Simulation summary

GaInScN3 in P3m1 (+1.5% [1-100] uniaxial strain) was studied in GW (G0W0 from PBE), where its computed VBM–CBM gap equals 1.24 eV.
ordered SnTe1.5S0.5 in Cm ((010) in-plane biaxial strain of +3%) was studied in PBEsol+D3(BJ), where its DOS within ~0.4 eV of E_F equals 0.412 states/eV per atom.
Within GGA-PBEsol, K2TaNbO6 in Fm-3m is found to have a formation energy per atom of -2.68 eV atom⁻¹.
Within DFT-LDA, a sheet of InSb3Se2Te4 (on the lattice of BiSb3Se2Te4) (remark: doubtful) is found to have a VBM depth below vacuum of 5.26 eV.
Cd3Pd in Pm-3m was studied in GGA-PBE, where its DOS within ~0.2 eV of E_F equals 0.319 states/eV per atom, its average Fermi velocity equals 11.70 10⁵ m/s, its Hill-averaged shear modulus G_H equals 23.59 GPa, its Hill Young's modulus E_H equals 64.66 GPa, its second-order elastic constant C11 equals 98.70 GPa and its second-order elastic constant C12 equals 75.50 GPa.
zinc-blende GaAs ((001) in-plane biaxial strain of +2%) was studied in r²SCAN, where its computed lowest direct bandgap equals 0.620 eV. In experiments on unstrained GaAs (cubic, F-43m), the band gap is 1.4 eV (298 K).
ordered Ni2Ge0.75Si0.25 in Pmm2 (+0.75% [010] uniaxial strain) was studied in r²SCAN, where its unit-cell parameter a equals 3.950 Å, its cell length b equals 5.048 Å, its c-axis length equals 6.832 Å, its crystallographic density D_x equals 8.722 g/cc, its avg. NN distance r_NN equals 2.346 Å and its min. Ge–1NN distance equals 2.271 Å.
Within SevenNet-0 (machine-learned potential), La2Ni4Zn3Ge3 in P6/mmm (+2.4% biaxial strain in the (0001) plane) is found to have a volume per atom of 17.3 Å3/atom.
Within rigid-ion Morse (force field), Ruddlesden-Popper TiSr2O4 in I4/mmm (+2% [100] uniaxial strain) is found to have an elastic strain energy of 2.285 meV per atom and an applied uniaxial stress (σ > 0 for tension) of 2.587 GPa.
Within RPBE, Li7SbO6 in R3 (+1.2% shear strain between [1-100] and [11-20]) is found to have an electron band mass of 0.67 m_0.
Within GGA-PBEsol, Sn2In2Cu in C2/c (uniaxially strained by -4.5% along [010], zero transverse strain) (remark: doubtful) is found to have an applied uniaxial stress (σ > 0 for tension) of -4.202 GPa.
Within GGA-PBEsol, PbZnPd4 in P-6m2 is found to have a DOS within ~0.2 eV of E_F of 0.398 states/eV per atom.
ordered W0.75Mo0.25Se2 in P-6m2 ((0001) in-plane biaxial strain of +1%) was studied in PBE+D3(BJ), where its electron band mass equals 0.54 m_0.
Within GGA-PBE, SnCd3Pt3Sb in Pmm2 is found to have a crystallographic density D_x of 11.07 g/cc, an avg. NN distance r_NN of 2.724 Å, a unit-cell parameter a of 4.157 Å and a cell length b of 7.056 Å.
ordered Sc0.75Al0.25N in Pm ((010) in-plane biaxial strain of -3%) was studied in GGA-PBEsol (remark: doubtful: it includes the strain energy of another functional's geometry), where its elastic strain energy equals 1.341 meV per atom.
Within GFN1-xTB (tight binding), Mo3NbS8 in Imm2 ((010) in-plane biaxial strain of +1.6%) is found to have a volume per atom of 17.8 Å3/atom.